Simulation summary

At the rev-vdW-DF2 level, the band of the bend of CH bonded to two C and Ru (mixed with the C-C stretch of CH bonded to two C and Ru; the highest in wavenumber of 5 such; 2 modes per cell) at the reacting site after the step O-H* + RuCp2 → O-Ru(C5H5)* + CpH on α-cristobalite SiO₂(101) surface with 4.9 single silanol groups per nm² (1.6 nm² supercell) (remark: such values missed their lab check in r2SCAN+rVV10; the product may have lower forms) shows a harmonic freq. (intensity-weighted avg.) of 1377 cm⁻¹. According to harmonic transition-state theory on RPBE//rev-vdW-DF2, the reaction HCOOH* + F* → HCOO* + HF* on Mo(110) precovered with 7.1 F per nm² (1.12 nm² cell) (remark: the layer rearranges into a higher form than its reference, and a lower one may exist) has a log10 k_fwd (s⁻¹ per site, unit coverages) at 200 °C of 8.5, a log10 k_fwd (s⁻¹ per site, unit coverages) at 300 °C of 9.2 and a log10 k_fwd (s⁻¹ per site, unit coverages) at 400 °C of 9.7.